TaSc₆SbO₂ (#225); HSE; calculated electronic band gap 0.00 eV
2H-ScCuO2 (P63/mmc), +3.38% shear strain between [0001] and [11-20]; LDA+U; calculated electronic band gap 2.69 eV; vs lab value: unstrained ScCuO2 (phase not stated): optical gap 3.3 eV
Cu₂Rb₃I₅ (#71); HSE; calculated electronic band gap 3.31 eV
SrLa₂CSn (#123); HISS; calculated electronic band gap 0.00 eV
Zn₃BeTe₄ (#215), (111) biaxial strain, ε = +0.75%; HSE; calculated electronic band gap 2.61 eV
orthorhombic InLaO₃, -1.5% uniaxial strain parallel to [100]; HSE; calculated electronic band gap 4.36 eV
SnZn₅Si (#123), at the lattice parameters of Pd₅SnSi; HSE; calculated electronic band gap 0.00 eV
Ga2Al2P3Sb (P3m1); HSE; calculated electronic band gap 0.52 eV